Relaxed structures from a DFT study of interstitial C at the coincidence interface of tetragonal MoSi2(110) with N-terminated WC-type TaN(0001)

They can include metastable forms and reference structures, such as a clean host or a free molecule. Learned potentials proposed many of the starting structures, and made any amorphous part.

A slab (Mo26N36Si52Ta27), relaxed in r2SCAN with the first 30 atoms held:
141
Lattice="9.0347 0 0 4.4959 7.8367 0 0 0 36.56" pbc="T T F"
Ta 1.524 0.861 13.285
Ta 4.496 0.863 13.322
Ta 2.999 3.505 13.303
Ta 4.472 6.081 13.3
Ta 7.511 6.122 13.287
Ta 10.539 6.083 13.31
Ta 7.519 0.87 13.385
Ta 6.007 3.479 13.376
Ta 9.02 3.482 13.363
N 9.16 1.657 14.522
N 10.509 4.342 14.503
N 4.483 4.357 14.505
N 7.504 4.51 14.52
N 12.018 6.946 14.511
N 2.969 1.717 14.634
N 5.902 1.678 14.597
N 5.995 6.963 14.581
N 8.972 6.95 14.637
Si 9.589 1.343 16.235
Si 7.448 5.036 16.233
Si 5.285 6.551 16.226
Mo 7.471 7.817 16.174
Si 5.327 1.342 16.294
Si 2.987 2.552 16.283
Si 9.707 6.548 16.286
Mo 5.165 3.935 16.488
Mo 9.79 3.927 16.455
Mo 11.992 7.749 16.491
Si 11.974 5.192 16.64
Si 7.537 2.621 16.73
N 3.019 1.749 6.503
N 6.028 1.748 6.52
N 9.043 1.748 6.514
N 4.518 4.36 6.507
N 7.528 4.363 6.513
N 10.539 4.36 6.506
N 6.014 6.973 6.498
N 9.028 6.974 6.504
N 12.038 6.975 6.509
Ta 1.507 0.871 7.495
Ta 4.515 0.872 7.504
Ta 7.529 0.877 7.516
Ta 3.005 3.484 7.493
Ta 6.018 3.485 7.514
Ta 9.023 3.484 7.51
Ta 4.506 6.099 7.492
Ta 7.513 6.1 7.496
Ta 10.524 6.099 7.495
N 3.004 1.74 9.08
N 6.016 1.742 9.1
N 9.018 1.742 9.092
N 4.506 4.349 9.082
N 7.51 4.348 9.091
N 10.518 4.351 9.08
N 5.997 6.965 9.075
N 9.011 6.968 9.081
N 12.021 6.973 9.084
Ta 1.5 0.871 10.449
Ta 2.999 3.483 10.449
Ta 4.496 6.095 10.448
Ta 7.509 6.096 10.45
Ta 4.512 0.871 10.463
Ta 7.522 0.872 10.477
Ta 6.011 3.482 10.474
Ta 9.019 3.482 10.466
Ta 10.52 6.096 10.451
N 5.99 6.96 11.848
N 6.012 1.74 11.904
N 9.031 1.742 11.881
N 3.007 1.754 11.862
N 4.5 4.353 11.856
N 7.516 4.359 11.88
N 10.523 4.353 11.855
N 9.024 6.963 11.864
N 12.022 6.965 11.859
Si 6.375 7.185 18.544
Si 4.072 0.619 18.607
Mo 1.845 1.94 18.63
Mo 8.607 5.866 18.63
Si 8.631 0.601 18.668
Mo 6.337 1.931 18.706
Si 4.106 3.242 18.667
Si 10.847 4.542 18.712
Si 6.326 4.58 18.666
Mo 4.101 5.867 18.712
Si 10.861 7.179 18.668
Si 8.641 3.265 18.77
Si 5.229 1.289 20.94
Si 9.767 1.291 20.922
Si 2.95 2.581 20.909
Si 7.465 2.584 20.947
Mo 5.226 3.897 20.938
Mo 9.743 3.904 20.938
Si 7.489 5.226 20.921
Si 12.019 5.223 20.931
Si 5.213 6.513 20.925
Si 9.713 6.508 20.91
Mo 7.469 7.821 20.909
Mo 11.985 7.826 20.936
Si 4.083 0.629 23.189
Si 8.612 0.63 23.198
Mo 1.837 1.948 23.193
Mo 6.358 1.935 23.191
Si 4.1 3.253 23.181
Si 8.627 3.258 23.193
Si 6.342 4.551 23.201
Si 10.861 4.552 23.204
Mo 4.088 5.872 23.183
Mo 8.609 5.86 23.185
Si 6.357 7.177 23.187
Si 10.868 7.173 23.191
Si 5.202 1.302 25.445
Si 7.473 2.587 25.419
Mo 5.216 3.92 25.412
Si 12.016 5.214 25.429
Mo 7.469 7.817 25.436
Si 9.77 1.298 25.486
Si 2.962 2.594 25.503
Mo 9.742 3.92 25.469
Si 7.5 5.231 25.477
Si 5.231 6.521 25.458
Si 9.711 6.504 25.482
Mo 11.99 7.802 25.473
Mo 6.324 1.946 27.57
Si 6.399 4.407 27.579
Si 11.056 4.514 27.625
Si 4.049 0.669 27.75
Si 8.549 0.766 27.72
Mo 1.791 1.967 27.681
Si 8.572 3.233 27.698
Mo 4.176 5.83 27.65
Mo 8.596 5.825 27.743
Si 10.695 7.282 27.696
Si 6.424 7.281 27.776
Si 4.148 3.178 28.019
Si 6.464 5.639 29.539
Si 9.921 3.807 29.583
Si 6.987 0.684 29.65
Mo 11.077 6.014 29.68
Mo 4.604 7.229 29.687
Si 4.072 4.665 30.006

A slab (Mo26N36Si52Ta27), relaxed in r2SCAN with the first 30 atoms held:
141
Lattice="9.0347 0 0 4.4959 7.8367 0 0 0 36.56" pbc="T T F"
Ta 1.524 0.861 13.285
Ta 4.496 0.863 13.322
Ta 2.999 3.505 13.303
Ta 4.472 6.081 13.3
Ta 7.511 6.122 13.287
Ta 10.539 6.083 13.31
Ta 7.519 0.87 13.385
Ta 6.007 3.479 13.376
Ta 9.02 3.482 13.363
N 9.16 1.657 14.522
N 10.509 4.342 14.503
N 4.483 4.357 14.505
N 7.504 4.51 14.52
N 12.018 6.946 14.511
N 2.969 1.717 14.634
N 5.902 1.678 14.597
N 5.995 6.963 14.581
N 8.972 6.95 14.637
Si 9.589 1.343 16.235
Si 7.448 5.036 16.233
Si 5.285 6.551 16.226
Mo 7.471 7.817 16.174
Si 5.327 1.342 16.294
Si 2.987 2.552 16.283
Si 9.707 6.548 16.286
Mo 5.165 3.935 16.488
Mo 9.79 3.927 16.455
Mo 11.992 7.749 16.491
Si 11.974 5.192 16.64
Si 7.537 2.621 16.73
N 6.027 1.749 6.52
N 9.043 1.748 6.514
N 3.018 1.75 6.503
N 4.517 4.361 6.507
N 7.527 4.364 6.513
N 10.538 4.361 6.506
N 6.013 6.973 6.497
N 9.027 6.974 6.504
N 12.038 6.976 6.509
Ta 1.507 0.871 7.495
Ta 4.515 0.873 7.505
Ta 7.528 0.877 7.516
Ta 3.004 3.484 7.493
Ta 6.018 3.485 7.514
Ta 9.023 3.484 7.51
Ta 4.505 6.1 7.492
Ta 7.513 6.101 7.496
Ta 10.524 6.1 7.495
N 3.004 1.74 9.08
N 6.017 1.742 9.1
N 9.018 1.742 9.092
N 4.506 4.349 9.082
N 7.51 4.347 9.091
N 10.519 4.351 9.08
N 5.998 6.965 9.075
N 9.011 6.967 9.081
N 12.021 6.973 9.084
Ta 1.5 0.871 10.449
Ta 2.999 3.482 10.449
Ta 4.496 6.095 10.448
Ta 7.509 6.096 10.45
Ta 4.512 0.871 10.463
Ta 7.522 0.872 10.477
Ta 6.011 3.482 10.474
Ta 9.019 3.482 10.466
Ta 10.52 6.096 10.451
N 5.99 6.96 11.848
N 6.012 1.74 11.904
N 9.031 1.742 11.881
N 3.007 1.754 11.862
N 4.5 4.353 11.856
N 7.516 4.358 11.879
N 10.523 4.353 11.856
N 9.024 6.963 11.864
N 12.022 6.965 11.859
Si 6.378 7.182 18.543
Si 4.074 0.616 18.607
Mo 1.847 1.938 18.63
Mo 8.608 5.862 18.631
Si 8.632 0.598 18.667
Mo 6.339 1.928 18.707
Si 4.109 3.24 18.666
Si 10.847 4.538 18.711
Si 6.327 4.577 18.666
Mo 4.103 5.864 18.712
Si 10.863 7.176 18.667
Si 8.642 3.262 18.769
Si 5.234 1.286 20.944
Si 9.771 1.287 20.919
Si 2.955 2.577 20.91
Si 7.467 2.579 20.949
Mo 5.23 3.892 20.941
Mo 9.746 3.897 20.938
Si 7.492 5.221 20.922
Si 12.022 5.217 20.926
Si 5.217 6.509 20.922
Si 9.714 6.503 20.91
Mo 7.474 7.818 20.909
Mo 11.988 7.822 20.938
Si 4.091 0.622 23.189
Si 8.615 0.627 23.193
Mo 1.845 1.936 23.192
Mo 6.36 1.93 23.201
Si 4.111 3.249 23.195
Si 8.624 3.251 23.201
Si 6.345 4.544 23.203
Si 10.857 4.544 23.191
Mo 4.093 5.865 23.179
Mo 8.608 5.857 23.184
Si 6.367 7.171 23.182
Si 10.87 7.167 23.189
Mo 5.227 3.906 25.445
Mo 9.737 3.905 25.449
Si 12.007 5.199 25.391
Si 5.239 6.523 25.418
Si 5.228 1.297 25.477
Si 9.768 1.29 25.475
Si 2.962 2.585 25.473
Si 7.464 2.592 25.46
Si 7.494 5.201 25.488
Si 9.728 6.494 25.484
Mo 7.483 7.803 25.454
Mo 11.989 7.81 25.465
Si 11.027 4.518 27.58
Mo 4.161 5.841 27.557
Si 4.055 0.661 27.743
Si 8.593 0.756 27.722
Mo 1.799 1.956 27.653
Mo 6.342 1.964 27.655
Si 8.563 3.259 27.714
Si 6.473 7.18 27.743
Si 10.78 7.271 27.714
Si 4.087 3.166 27.847
Si 6.351 4.544 27.814
Mo 8.648 5.843 27.769
Si 9.987 3.783 29.589
Mo 4.7 7.061 29.596
Si 7.137 0.616 29.709
Mo 11.348 5.941 29.685
Si 4.675 4.427 29.771
Si 8.988 6.107 30.211

A slab (Mo26N36Si52Ta27), relaxed in r2SCAN with the first 30 atoms held:
141
Lattice="9.0347 0 0 4.4959 7.8367 0 0 0 36.56" pbc="T T F"
Ta 1.524 0.861 13.285
Ta 4.496 0.863 13.322
Ta 2.999 3.505 13.303
Ta 4.472 6.081 13.3
Ta 7.511 6.122 13.287
Ta 10.539 6.083 13.31
Ta 7.519 0.87 13.385
Ta 6.007 3.479 13.376
Ta 9.02 3.482 13.363
N 9.16 1.657 14.522
N 10.509 4.342 14.503
N 4.483 4.357 14.505
N 7.504 4.51 14.52
N 12.018 6.946 14.511
N 2.969 1.717 14.634
N 5.902 1.678 14.597
N 5.995 6.963 14.581
N 8.972 6.95 14.637
Si 9.589 1.343 16.235
Si 7.448 5.036 16.233
Si 5.285 6.551 16.226
Mo 7.471 7.817 16.174
Si 5.327 1.342 16.294
Si 2.987 2.552 16.283
Si 9.707 6.548 16.286
Mo 5.165 3.935 16.488
Mo 9.79 3.927 16.455
Mo 11.992 7.749 16.491
Si 11.974 5.192 16.64
Si 7.537 2.621 16.73
N 6.027 1.749 6.52
N 9.043 1.748 6.514
N 3.018 1.75 6.503
N 4.517 4.361 6.507
N 7.527 4.364 6.513
N 10.538 4.361 6.506
N 6.013 6.973 6.497
N 9.027 6.974 6.504
N 12.038 6.976 6.509
Ta 1.507 0.871 7.495
Ta 4.515 0.873 7.505
Ta 7.528 0.877 7.516
Ta 3.004 3.484 7.493
Ta 6.018 3.485 7.514
Ta 9.023 3.484 7.51
Ta 4.505 6.1 7.492
Ta 7.513 6.101 7.496
Ta 10.524 6.1 7.495
N 3.004 1.74 9.08
N 6.017 1.742 9.1
N 9.018 1.742 9.092
N 4.506 4.349 9.082
N 7.51 4.347 9.091
N 10.519 4.351 9.08
N 5.998 6.965 9.075
N 9.011 6.968 9.081
N 12.021 6.973 9.084
Ta 1.5 0.871 10.449
Ta 2.999 3.482 10.449
Ta 4.496 6.095 10.448
Ta 7.509 6.096 10.45
Ta 4.512 0.871 10.463
Ta 7.522 0.872 10.477
Ta 6.011 3.482 10.474
Ta 9.019 3.482 10.466
Ta 10.52 6.096 10.451
N 5.99 6.96 11.848
N 6.012 1.74 11.904
N 9.031 1.742 11.881
N 3.007 1.754 11.862
N 4.5 4.353 11.856
N 7.516 4.359 11.88
N 10.523 4.353 11.856
N 9.024 6.963 11.864
N 12.022 6.965 11.859
Si 6.376 7.182 18.543
Si 4.074 0.616 18.607
Mo 1.847 1.939 18.631
Mo 8.607 5.863 18.631
Si 8.632 0.599 18.666
Mo 6.339 1.928 18.707
Si 4.109 3.241 18.667
Si 10.847 4.54 18.712
Si 6.326 4.578 18.666
Mo 4.102 5.866 18.713
Si 10.862 7.176 18.667
Si 8.643 3.263 18.77
Si 5.232 1.288 20.942
Si 9.771 1.289 20.916
Si 2.956 2.581 20.906
Si 7.465 2.582 20.948
Mo 5.228 3.894 20.94
Mo 9.745 3.901 20.94
Si 7.487 5.221 20.921
Si 12.021 5.218 20.932
Si 5.215 6.508 20.928
Si 9.712 6.504 20.908
Mo 7.472 7.817 20.911
Mo 11.987 7.823 20.937
Si 4.089 0.627 23.179
Si 8.613 0.628 23.182
Mo 1.843 1.946 23.184
Mo 6.356 1.943 23.198
Si 4.111 3.254 23.195
Si 8.623 3.254 23.195
Si 6.343 4.545 23.218
Si 10.864 4.547 23.208
Mo 4.096 5.855 23.189
Mo 8.606 5.851 23.184
Si 6.357 7.167 23.188
Si 10.87 7.169 23.181
Si 9.754 1.3 25.421
Si 9.709 6.501 25.43
Mo 7.474 7.811 25.423
Mo 11.984 7.816 25.427
Si 5.235 1.292 25.464
Si 2.978 2.589 25.462
Si 7.477 2.592 25.465
Mo 5.22 3.918 25.489
Mo 9.744 3.91 25.472
Si 7.48 5.2 25.506
Si 12.02 5.222 25.453
Si 5.212 6.522 25.473
Mo 1.837 1.927 27.603
Mo 6.398 1.88 27.638
Si 10.997 4.462 27.626
Si 10.759 7.184 27.612
Si 4.067 0.611 27.702
Si 8.642 0.624 27.651
Mo 4.093 5.897 27.673
Mo 8.619 5.881 27.695
Si 6.324 7.269 27.672
Si 8.633 3.168 27.832
Si 6.379 4.394 27.813
Si 4.142 3.098 27.916
Si 7.04 0.342 29.591
Mo 6.351 5.926 29.619
Si 10.467 3.234 29.688
Mo 10.84 5.792 29.658
Si 4.22 4.584 29.796
Si 8.471 4.6 29.844
